Within r2SCAN+rVV10, Hg2ZnIn6P5S4 in I-4m2 is found to have a density ρ of 5.26 g/cm^3, a signed distance to the hull of all other phases (positive above) of 108 meV/atom, a cohesive energy of the solid of 3.10 eV atom⁻¹ and a density of states at the Fermi level of 0.16 per eV per atom.

Within r2SCAN+rVV10, PdSiS in #198 is found to have a density ρ of 5.66 g/cm^3, a signed distance to the hull of all other phases (positive above) of 184 meV/atom and a cohesive energy of the solid of 4.65 eV atom⁻¹.

Within r²SCAN, copper indium oxide (CuIn8O8) in #225 is found to have a density ρ of 6.81 g/cm^3, a signed distance to the hull of all other phases (positive above) of 79 meV/atom, a cohesive energy of the solid of 4.07 eV atom⁻¹ and a density of states at the Fermi level of 0.13 per eV per atom.

Within r²SCAN, rock-salt CaSe is found to have a density ρ of 3.79 g/cm^3, a signed distance to the hull of all other phases (positive above) of -388 meV/atom and a cohesive energy of the solid of 4.64 eV atom⁻¹. Measurements on CaSe (Fm-3m) find a density of 3.8 g/cm³ and a cohesive energy of 776 kJ/mol (heats of formation).

Within r2SCAN+rVV10, chalcopyrite InGaP2 is found to have a density ρ of 4.53 g/cm^3, a signed distance to the hull of all other phases (positive above) of 10 meV/atom and a cohesive energy of the solid of 3.62 eV atom⁻¹.

TlAgBi2SnSe2S3 in #156 was studied in r2SCAN+rVV10, where its density ρ equals 6.93 g/cm^3, its signed distance to the hull of all other phases (positive above) equals 47 meV/atom and its cohesive energy of the solid equals 3.27 eV atom⁻¹.

LaBiTe in P4/nmm was studied in r2SCAN+rVV10, where its density ρ equals 8.09 g/cm^3, its signed distance to the hull of all other phases (positive above) equals -89 meV/atom, its cohesive energy of the solid equals 4.53 eV atom⁻¹ and its density of states at the Fermi level equals 0.14 per eV per atom.

Within r²SCAN, GaSi2PO2N4 in #122 is found to have a density ρ of 3.68 g/cm^3, a signed distance to the hull of all other phases (positive above) of 84 meV/atom and a cohesive energy of the solid of 5.42 eV atom⁻¹.

Ir2HfGa in I4/mmm was studied in GGA-PBEsol, where its density ρ equals 17.08 g/cm^3, its signed distance to the hull of all other phases (positive above) equals -4 meV/atom and its density of states at the Fermi level equals 0.22 per eV per atom.

Be18Si5C14 in #115 was studied in r²SCAN, where its density ρ equals 2.74 g/cm^3, its signed distance to the hull of all other phases (positive above) equals 30 meV/atom and its cohesive energy of the solid equals 5.62 eV atom⁻¹.

In3AsS2 in #71 was studied in r²SCAN, where its density ρ equals 5.96 g/cm^3, its signed distance to the hull of all other phases (positive above) equals 109 meV/atom, its cohesive energy of the solid equals 3.14 eV atom⁻¹ and its density of states at the Fermi level equals 0.25 per eV per atom.

TlCu3In6SiTe13 in #1 was studied in r2SCAN+rVV10, where its density ρ equals 5.78 g/cm^3, its signed distance to the hull of all other phases (positive above) equals 38 meV/atom and its cohesive energy of the solid equals 3.15 eV atom⁻¹.

Within r²SCAN, CsHg2F6 in Fm-3m is found to have a density ρ of 6.18 g/cm^3, a signed distance to the hull of all other phases (positive above) of 31 meV/atom, a cohesive energy of the solid of 2.56 eV atom⁻¹ and a density of states at the Fermi level of 0.26 per eV per atom.

Within r2SCAN+U, LaTiAsO6 in #182 is found to have a density ρ of 5.21 g/cm^3 and a signed distance to the hull of all other phases (positive above) of 70 meV/atom.

copper tantalum oxide (Cu2Ta4O11) in #15 was studied in r²SCAN, where its density ρ equals 8.16 g/cm^3, its signed distance to the hull of all other phases (positive above) equals 33 meV/atom and its cohesive energy of the solid equals 6.77 eV atom⁻¹.

Within HSE, InGa7N8 in P3m1 is found to have a density ρ of 6.34 g/cm^3 and a signed distance to the hull of all other phases (positive above) of 84 meV/atom.